First-principles data

[DFT (PBEsol)] 15R-SZn in R3m, no. 160, uniaxial ε_[11-20] = +3.6%, ε_⊥ = 0: E_strained − E_unstrained = 9.408 meV per atom, longitudinal stress in uniaxial tension (+) or compression (−) = 4.245 GPa
[vdW-DF] delta-AuSn in P63/mmc, no. 194, ε_biax = +1.2% in the (0001) plane: lowest zone-center optical phonon frequency (negative if imaginary) = 44.33 1/cm